First-principles data

1. an N vacancy near the interface of SiO2 on Si3N4, 6.2 Å into the amorphous Si3N4 from interface 2, at a site bonded to 3 Si: HISS (remark: one site in one model; a metastable level in HSE06; the same calculation in HSE06 missed its lab check) E<sub>t</sub> − E<sub>v</sub> (-1/-2), a-Si<sub>3</sub>N<sub>4</sub> 3.87 eV, E<sub>t</sub> − E<sub>v</sub> (-2/-3), a-Si<sub>3</sub>N<sub>4</sub> 3.93 eV